Simulation summary

Crystal, Space group, Theory, Remark, Result
In2 S2 Te2 Zn1, P1, MACE-MPA-0 (machine-learned potential), -, cell volume per atom 30.3 Å^3/atom
Lu1 Nb1 O4, C2/m, vdW-DF-cx, doubtful: it includes the strain energy of another functional's geometry, formation enthalpy -3.13 eV atom⁻¹
Ir2SiGe3, Pm, GGA-PBEsol, -, longitudinal sound velocity v_l (polycrystalline) 4.957 km/s; polycrystalline transverse sound velocity 2.666 km/s; θ_D^el 347.9 K
Cu4 Sn1 Zn1, F4̄3m, DFT-LDA, doubtful: it includes the strain energy of another functional's geometry, formation enthalpy 0.02 eV atom⁻¹
HfMoSe3Te, P3m1, rVV10, without LO-TO splitting, highest phonon wavenumber at q = 0 (without LO–TO splitting) 307 cm⁻¹
Au2 P2 Zr1, P3̄m1, WC, -, formation enthalpy -0.40 eV atom⁻¹
Ag1 Li1 Sc2 Se3 Te1, P1, PET-MAD-S 1.6 (machine-learned potential), -, min. optical phonon freq. at Γ (imag. as negative) 32.33 cm⁻¹
Al1 Cu1 Ni2, I4/mmm, GGA-PBEsol, -, cell volume per atom 11.2 Å^3/atom